At the r2SCAN+rVV10 level, a surface Mo atom (bonded to 10 Mo, and to W of the adsorbate; level with the adsorbate-free surface's top heavy atom) beside reacted W(NtBu)2(NMe2)2 (split into C10H24N3W (on Mo) and C2H6N (on Mo)) on clean Mo(110) (areal coverage of 0.65 per square nanometer) (remark: other products may be lower) shows a lower end of the Mo–Mo bond-length range of 2.67 Å, a maximum Mo–Mo bond length of 3.23 Å and a distance from surface Mo to the bonded W atom of the adsorbate of 2.50 Å.